DFT results

Calculations on a surface O atom (bonded to H and Al, and to Mo of the adsorbate; donating an H bond to O; 0.5 Å above the adsorbate-free surface's top heavy atom) beside intact adsorbed MoF6 on hydroxylated α-Al2O3(0001), with 15.3 bridging OH per nm² (coverage 0.73 per nm²) with r²SCAN on r²SCAN+rVV10 geometries (remark: a bond of the surface opens) yield a Bader charge of O (ground state) of -1.27 e.

Calculations on interstitial Ti in cubic BAs [F-43m] (with the pure elements as reservoirs) with HSE06 (remark: a lower state may be missing; a hybrid suits this metal reservoir poorly; not checked against measurements) yield a formation energy with Fermi level in mid gap of 3.52 eV, a most stable charge with Fermi level in mid gap of 1 e, a formation energy with Fermi level at valence band top (charge +2) of 2.35 eV, a formation energy with Fermi level at valence band top (charge +1) of 2.61 eV, a formation energy with Fermi level at valence band top (charge 0) of 3.91 eV and a formation energy with Fermi level at valence band top (charge -1) of 5.58 eV.

Calculations on In on Si's site in β-Si3N4 [P63/m] (charge -1, no free-carrier scattering, 1e20 defects/cm³, averaged over directions) with r²SCAN + T-matrix and Boltzmann transport (remark: this method missed its lab check on dopants that give free carriers; the defect's scattering is probably a little low; may not be converged in the phonon mesh; this method makes the pure crystal's conductivity far too high; a defect's relative effect may be much too large) yield a reduction of the lattice thermal conductivity at 300 K of 69 %.

With r²SCAN+rVV10, we obtain for a single Mo adatom on the Ru_0.75W_0.25 top layer of Ru(0001) (remark: this method missed its lab check on metal adatoms; the added element's arrangement is assumed) an adsorption energy from the free atom (negative if bound) of -5.209 eV.